At the DFT (r2SCAN) level, Mg2TiNbO5N (space group P1) shows a theoretical band gap of 3.1 eV.

According to r2SCAN+U+rVV10, LiV6OF23 (space group P1) has a density of 3.38 g/cm³ and an energy above competing phases of 34 meV/atom.